First-principles data

With r2SCAN, we obtain for Zr4HfRu (P4/mmm) a DOS within ~0.2 eV of E_F of 0.978 states/eV per atom, an orientationally averaged unscreened plasma frequency of 4.373 eV, an intraband plasma energy for polarisation parallel to the basal plane of 5.042 eV, a bare c-axis plasma frequency ω_p,c of 2.554 eV, a ρ_0λ averaged over transport directions of 10.93 10⁻¹⁶ Ω m² and a ρ_0λ within the basal plane of 8.207 10⁻¹⁶ Ω m².
Calculations on rhombohedral In3Te4 (R-3m) (uniaxial strain ε = +1.5% along [1-100]) with BEEF-vdW yield a DOS within ~0.2 eV of E_F of 0.250 states/eV per atom, a strain energy per atom of 1.017 meV atom⁻¹ and a tension-positive uniaxial stress of 0.621 GPa.
With PBEsol, we obtain for tetragonal AgCuZnGeTe4 (I-4) a DOS within ~0.2 eV of E_F of 0.122 states/eV per atom, a G_Hill of 19.22 GPa, a Young's modulus (Voigt–Reuss–Hill average) of 51.39 GPa, an elastic tensor component C11 of 69.22 GPa, an elastic tensor component C12 of 43.14 GPa and an elastic tensor component C13 of 44.78 GPa.
With HSE12s+SOC, we obtain for orthorhombic NbMo5PtCu (Pmm2) a DOS within ~0.2 eV of E_F of 0.818 states/eV per atom.
Calculations on tetragonal HfRuPdGa (I-4m2) with LDA yield a DOS within ~0.2 eV of E_F of 0.279 states/eV per atom and a mean Fermi speed of 6.666 10⁵ m/s.
With r2SCAN, we obtain for orthorhombic Sr2CuO3 (Immm) (uniaxial strain ε = -2% along [001]) a DOS within ~0.2 eV of E_F of 0.110 states/eV per atom, a strain energy per atom of 3.567 meV atom⁻¹ and a tension-positive uniaxial stress of -4.036 GPa.
Calculations on MgLaCuAu (R3m) (on the lattice of MgLaPtAu) with r2SCAN+SOC yield a DOS within ~0.2 eV of E_F of 0.645 states/eV per atom and a mean Fermi speed of 4.794 10⁵ m/s.
Calculations on monoclinic BaO4 (P2/m) with r2SCAN+D3(BJ) yield a DOS within ~0.2 eV of E_F of 0.668 states/eV per atom.
Calculations on cubic RbSrMg4 (F-43m) with WC (remark: doubtful) yield a DOS within ~0.2 eV of E_F of 0.809 states/eV per atom.
With r2SCAN+SOC, we obtain for trigonal NbVW (P-3m1) (under +5.4% shear between [0001] and [1-100]) a DOS within ~0.2 eV of E_F of 1.056 states/eV per atom, a strain energy per atom of 7.803 meV atom⁻¹ and a τ_shear of 3.315 GPa.
Calculations on FePt2Cu (P4/mmm) with SOGGA yield a DOS within ~0.2 eV of E_F of 0.629 states/eV per atom, a mean Fermi speed of 5.128 10⁵ m/s, a spin polarisation of the electronic states near the Fermi level of -16.67 % and a maximum local spin moment of 2.881 μB.
With HSE06, we obtain for WTi4 (C2/m) a DOS within ~0.2 eV of E_F of 0.903 states/eV per atom, a G_Hill of 60.08 GPa, a Young's modulus (Voigt–Reuss–Hill average) of 158.2 GPa, an isotropic Poisson ratio (VRH) of 0.317, a polycrystalline longitudinal sound velocity of 5.487 km s⁻¹ and a S-wave velocity of the polycrystalline material of 2.843 km s⁻¹.
Calculations on orthorhombic Hf2ZrN (Immm) with rVV10 yield a DOS within ~0.2 eV of E_F of 0.665 states/eV per atom and a mean Fermi speed of 3.020 10⁵ m/s.
With HSE06, we obtain for hexagonal SrZnSb (P6_3/mmc) a DOS within ~0.2 eV of E_F of 0.430 states/eV per atom.
Calculations on orthorhombic Sr2AuGe (Amm2) (cell parameters taken from Sr2IrGe) with HSE06 yield a DOS within ~0.2 eV of E_F of 0.573 states/eV per atom and a mean Fermi speed of 4.200 10⁵ m/s.
Calculations on tetragonal NbMoRu (P4/nmm) with rev-vdW-DF2 yield a DOS within ~0.2 eV of E_F of 0.763 states/eV per atom.
With r2SCAN, we obtain for PtCuAsS2 (Cmc21) a DOS within ~0.2 eV of E_F of 0.067 states/eV per atom.
In experiments on unstrained MnSi (B20, P213), the ordered moment is 0.4 μB (for Mn, approximate, helical ordered state). Calculations on B20 MnSi (biaxially strained by +1.5% in the (001) plane) with PBEsol yield a DOS within ~0.2 eV of E_F of 0.671 states/eV per atom, a spin polarisation of the electronic states near the Fermi level of -41.73 %, a maximum local spin moment of 0.977 μB, a strain energy per atom of 7.133 meV atom⁻¹ and a mean in-plane normal stress in the tension-positive convention of 6.698 GPa.
With HSE03+SOC, we obtain for Mo4RhPt3 (Amm2) a DOS within ~0.2 eV of E_F of 0.473 states/eV per atom.
With HSE06, we obtain for LuGa2Ge2 (I4/mmm) a DOS within ~0.2 eV of E_F of 0.335 states/eV per atom.
With PBEsol, we obtain for orthorhombic TiRhPdAg (Pmmm) a DOS within ~0.2 eV of E_F of 0.349 states/eV per atom, a mean Fermi speed of 2.773 10⁵ m/s, a G_Hill of 91.21 GPa, a Young's modulus (Voigt–Reuss–Hill average) of 237.3 GPa, an isotropic Poisson ratio (VRH) of 0.301 and a polycrystalline longitudinal sound velocity of 5.572 km s⁻¹.
With MS-B86bl, we obtain for orthorhombic ReFeB2 (Amm2) (cell parameters taken from MnFeB2) a DOS within ~0.2 eV of E_F of 0.507 states/eV per atom, a mean Fermi speed of 3.980 10⁵ m/s, a spin polarisation of the electronic states near the Fermi level of -32.67 % and a maximum local spin moment of 1.477 μB.
Calculations on Cu2VTeS3 (Cm) (+0.75% biaxial strain in the (001) plane) with LDA yield a DOS within ~0.2 eV of E_F of 0.545 states/eV per atom.
Calculations on V3Mo2 (R-3m) (-0.75% uniaxial strain along [0001]) with r2SCAN+SOC yield a DOS within ~0.2 eV of E_F of 0.863 states/eV per atom, a strain energy per atom of 0.490 meV atom⁻¹ and a tension-positive uniaxial stress of -1.026 GPa.